DFT results

## polar Pca2_1 ZrO2(001) slab between the (110) faces of two tungsten electrodes shorted together, 8 cation planes thick, bcc W strained to fit the film, abrupt single-domain model, polarization counted from cubic fluorite, with 1/2 F added for each outermost cation at its top interface, polarized toward the top interface, planes counted from the interface that the polarization points away from
r2SCAN+rVV10 results
remark: not checked against measurements
average Bader charge of the cations in cation plane 1: 2.46 e
average Bader charge of the cations in cation plane 2: 2.68 e
average Bader charge of the cations in cation plane 3: 2.68 e
average Bader charge of the cations in cation plane 4: 2.68 e
average Bader charge of the cations in cation plane 5: 2.68 e
average Bader charge of the cations in cation plane 6: 2.68 e